Calculations on magnesium at the indium position in B1 indium nitride (site fraction 1/16) with DFT-HSE06 (remark: doubtful: it includes the strain energy of another functional's geometry) yield a substitution energy E_sub of -0.65 eV.
With DFT-r2SCAN, we obtain for the (11-20) surface plane of TiSe (titanium monoselenide) in P-6m2 (t_film = 6.7 Å) an ionization potential (IP) of 3.89 eV.
With DFT-PBEsol, we obtain for LiBaNb2O6 in P4/mmm a cell volume per atom of 12.8 Å3/atom.
With GAM, we obtain for the (010) surface of AgSbTe2 in C2/m (4.3 Å film) an E_vac − E_CBM of 3.53 eV.
Calculations on the (110) surface of SrLa4Se5 in I4/mmm (6.0 Å film) with HSEsol yield a calculated Eg of 0.00 eV.
With DFT-HSE06, we obtain for chlorine at the selenium position in Mg2Zn2SeTe3 in Pm (site fraction 1/4) (remark: doubtful: it includes the strain energy of another functional's geometry) a substitution energy E_sub of 0.89 eV.
With DFT-PBEsol, we obtain for the (100) CdZn2STe2 surface in Imm2 (t_film = 12.6 Å) a γ_surf of 0.27 J/m².
Calculations on AuSnSb in R3 with SCAN yield a DOS near EF (about ±0.4 eV) of 0.419 states/eV per atom.